Simulation summary

We ran derived from diffusion Monte Carlo on cohesion (with LDA's fixed nodes) and from the RPA on formation and cohesion (on r2SCAN's orbitals) on Ba2CaP2 [P21/c] and found that its shortfall of the RPA's cohesive energy is 0.13 eV per atom. We ran derived from diffusion Monte Carlo on cohesion (with LDA's fixed nodes) and from the RPA on formation and cohesion (on r2SCAN's orbitals) on rock-salt CaO [Fm-3m] and found that its shortfall of the RPA's cohesive energy is 0.29 eV per atom. We ran derived from diffusion Monte Carlo on cohesion (with LDA's fixed nodes) and from the RPA on formation and cohesion (on r2SCAN's orbitals) on selenium hexafluoride [R-3] and found that its shortfall of the RPA's cohesive energy is 0.21 eV per atom. We ran derived from diffusion Monte Carlo on cohesion (with LDA's fixed nodes) and from the RPA on formation and cohesion (on r2SCAN's orbitals) on Sb2OSe2 [C2/m] and found that its shortfall of the RPA's cohesive energy is 0.08 eV per atom.